Within WC, a (110) surface slab of PbSnTe2 (about 10 Å thick ({100} on the underlying cubic axes)) is found to have a calculated smallest valence-to-conduction band gap at the same k-point of 0.247 eV.